First-principles data

| formula | symmetry | case | functional | remark | mean electron effective mass [electron masses] |
|---|---|---|---|---|---|
| Ag3InBi2O6 | C2/m | - | PBEsol | doubtful | 0.51 |
| CsKPbO3 | P2_1/m | - | LDA | - | 0.43 |
| Ca4SnPbO8 | P2/m | - | LDA (VWN) | - | 0.41 |
| InSbSeTe2 | R3m | freestanding sheet, 1-layer | r2SCAN+D3(BJ) | - | 0.30 |
| SnPtS2Se2 | Pm | - | PBE+D3(BJ) | doubtful: the gap is so narrow that the bands may be inverted | 0.65 |
| Mo4S3Se5 | Pm | - | rev-vdW-DF2 | doubtful | 0.58 |
| BiSb3S2Te4 | - | sheet | PBE | - | 0.10 |
| WAsBr | P6_3mc | - | optB88-vdW | - | 0.50 |
| MgZnCd2O4 | Amm2 | - | PBEsol+D3 | - | 0.15 |
| GeCSi2O8 | P3 | - | PBE | - | 0.82 |
| Al4As3P | P-43m | - | LAK | - | 0.33 |
| ZrSn2S6 | C2/m | freestanding sheet, 2L | r2SCAN+D3(BJ) | - | 0.68 |
| r-BN | R3m | freestanding sheet, 3L | LDA | - | 0.49 |
| Sn2SeS3 | P-3m1 | freestanding sheet, 3L | r2SCAN+D3(BJ) | - | 0.37 |
| ScInSiGeO7 | P1 | - | PBE | - | 0.43 |
| Zn6AlGa3O12 | Pm | - | PBE | - | 0.19 |
| Bi3SbSe3Te3 | Pm | - | PBE+D3(BJ) | - | 0.11 |
| HfPt2S6 | P-31m | - | PBEsol | - | 1.01 |
| MoSSe | Cm | - | rev-vdW-DF2 | - | 0.62 |
| γ-GaSe | R3m | freestanding sheet, 2L | PBE+D3 | - | 0.14 |
| AlInGa2Sb4 | Pm | - | mBJ | - | 0.04 |
| BaPbAlTaO6 | F-43m | - | PBE | - | 0.44 |
| InAl4GaN6 | Cm | - | PBE | - | 0.25 |
| 2H-WTe2 | P6_3/mmc | freestanding sheet, 2L | rev-vdW-DF2 | doubtful | 0.46 |